GGA-PBEsol run on MgCd4Se2Te3 (space group I-4m2) finished: hole effective mass (harmonic mean over directions) = 0.190 mₑ
GGA-PBEsol run on NaBiTi2O6 (space group R3) finished: ΔEf = -2.50 eV per atom
GGA-PBE run on Li3Ni11As7 (space group Pm) finished: maximum atom-resolved spin moment = 0.000 μ_B
PET-OMat-S+D3(BJ) (machine-learned potential) run on In3Ga2AlN6 (space group P3m1) finished: Hill shear modulus = 71.30 GPa, aggregate Young's modulus Y (VRH) = 184.4 GPa, elastic stiffness constant C11 = 246.9 GPa, elastic stiffness constant C12 = 98.92 GPa, elastic stiffness constant C13 = 86.14 GPa, elastic stiffness constant C33 = 303.6 GPa
BLYP run on Si5C3 (space group P-43m) (remark: without LO-TO splitting) finished: highest optical phonon frequency at Γ = 660 cm-1
r2SCAN+rVV10 run on LaBiAl2O6 (space group P4/nbm) (remark: doubtful: it includes the strain energy of another functional's geometry) finished: energy relative to the ordered I-42m structure = 4.354 meV per atom
GGA-PBE run on NiPtCu6 (space group Fm-3m) finished: K0 = 162 GPa
optB88-vdW run on CaCu5-type YCu5, -1.5% (0001) biaxial strain (remark: doubtful: the average over energy may be far from the value at the Fermi level itself, and can even change the other way) finished: electronic DOS in a window of about ±0.2 eV centered on the Fermi energy = 0.502 states/eV per atom